Simulation summary

crystal; functional; remark; shift in threshold voltage [V]; added thickness [Å]; energy per cation relative to the crystalline oxide [eV]
amorphous SiO2–HfO2 dielectric stack incorporating a layer of Ti–Nb–O with cation fractions of 75% Ti and 25% Nb; r²SCAN; a learned potential made the glass; -0.107; 2.70; 0.129